Computed values

[r2SCAN+rVV10] a-HfO2 (6.7 OH/nm²), reaction HfCl4 → HfCl3* + Cl* at a full inhibitor layer of phenylphosphonic acid (bound by PhPO3H2 + OH* → PC6H5O3* + H* + H2O; 3.3 per nm²), less one molecule per cell,, 1.19 nm² supercell (remark: not checked against measurements; in the adsorbed product the ligand only bridges to the surface; one patch of a glass that a learned potential made): reaction energy (from the separated reactants to the adsorbed products) = -1.07 eV